Computed values

| Formula | Symmetry | Theory | Volume [A^3/atom] |
|---|---|---|---|
| Al4CoNi2Pt | I4/mmm | EAM (force field) | 13.5 |